Calculated properties

Crystal, Space group, System, Functional, Remark, Result
an extra Co atom in amorphous SrTiO3, -, "charge +2, mean over cells' lowest sites", r2SCAN, a learned potential made the glass, Bader charge on the Co atom 1.26 e; total spin moment of the cell 3 μB
adjacent substitutional iron (on the tungsten site) and oxygen (on the selenium site) in free-standing monolayer 2H-WSe2, -, -, dielectric-dependent range-separated hybrid r²SCAN, such values missed their lab check, (0/+) defect level above the top of the valence band 0.43 eV; (0/+) defect level below the bottom of the conduction band 2.15 eV; (+1/0) charge transition level relative to the vacuum level -5.34 eV; (−/0) defect level above the top of the valence band 1.40 eV; (−/0) defect level below the bottom of the conduction band 1.18 eV; (0/-1) charge transition level relative to the vacuum level -4.37 eV
alpha-aluminum(III) oxide, R-3c, "Cu_Al center, total magnetization (μB): 2 for q = 0, 1 for q = -1", DD-r²SCAN + one-dimensional multiphonon theory with HSE06 coupling, "other routes probably dominate; such values missed their lab check badly, and real capture can be far faster", "direct multiphonon hole capture cross-section at room temperature, charge state -1 2e-23 cm²"
rhombohedral lanthanum aluminium oxide, R-3c, "H_i-Ca_La pair, lowest-energy structure taken separately for each charge", HSE06, not checked against measurements, (0/+) defect level above the top of the valence band 0.17 eV